{"formula": "Pt4GeSi", "sg": "P4/mmm", "xc": "PET-OMat-S (machine-learned potential)", "bulk modulus B [GPa]": 182}
{"formula": "hexagonal hafnium zirconium chromium nitride Hf₂ZrCr₃N₆", "sg": "P6̄2m", "xc": "PET-OMat-S (machine-learned potential)", "bulk modulus B [GPa]": 297}
{"formula": "orthorhombic lutetium tantalate", "sg": "Cmc2₁", "xc": "DFT-PBEsol", "bulk modulus B [GPa]": 107}
{"formula": "tetragonal cesium sodium osmium oxide CsNaOsO₄", "sg": "I4̄", "xc": "BLYP", "bulk modulus B [GPa]": 14}